DFT results

When a surface O atom (bonded to 2 Zr, and to Si of the adsorbate; 0.2 Å above the adsorbate-free surface's top heavy atom) beside the adsorbed product of the step SiMe3(NMe2) → SiMe3* + NMe2* on clean (-111) face of ZrO2 in the monoclinic phase (at a coverage of 0.75/nm²) is calculated with PBEsol ΔSCF on r²SCAN+rVV10 geometries (remark: its lab check passed, but had no case like this; the product may have lower forms), the O 1s binding energy (referenced to the vacuum level of the adsorbate-free surface, calibrated to one measured line) is 535.96 eV and the O 1s core-level shift with respect to the substrate line is 0.62 eV.
When a single Ti_Si defect 3.0 Å beneath the Si-terminated NiSi2(111) surface is calculated with BEEF-vdW on rescaled rev-vdW-DF2 geometries (remark: the same calculation in rev-vdW-DF2 missed its lab check on pure metals), the E_sub (Ti replacing Si, solid Ti and Si as references) is -0.72 eV and the energy of segregation from the corresponding site 4.6 Å deep to this site (negative if favorable) is -0.21 eV.
When the reaction RuO(tmm)* → Ru(tmm)* + O* on Ru(10-15) (tmm: trimethylenemethane) is calculated with optB88-vdW//rev-vdW-DF2 (remark: the same calculation in rev-vdW-DF2 missed its lab check), the activation energy from the adsorbed reactant is 0.70 eV.
We ran HSE06 + Boltzmann transport with a constant relaxation time on Ag4Lu [I4/m, #87] (r²SCAN geometry) (remark: the same calculation in r2SCAN missed its lab check on Hall coefficients for a constant mean free path; a component's sign depends on the scattering that is assumed) and found that its 295 K ordinary Hall coeff. (low field, B along a, − for electrons, + for holes) is 1.13 ×10⁻¹⁰ m³/C, its low-field ordinary Hall coefficient RH at 295 K for B ∥ c is -1.19 ×10⁻¹⁰ m³/C and its ordinary Hall coefficient R0 in the weak-field limit at 295 K, averaged over directions (negative for electron-like carriers) is 0.358 ×10⁻¹⁰ m³/C.